Compound & Space group & Method & Density of states within about 0.4 eV of the Fermi level [states/eV per atom] \\
\hline
PtAg$_{5}$ & P4/mmm & rSCAN & 0.330 \\